{"formula": "rubidium indium arsenide RbInAs", "sg": "C2/m, no. 12", "xc": "r2SCAN+rVV10", "formation energy [eV/atom]": -0.56}
{"formula": "Y2Mn3FeSi4", "sg": "P-4m2", "xc": "r²SCAN", "formation energy [eV/atom]": -0.62}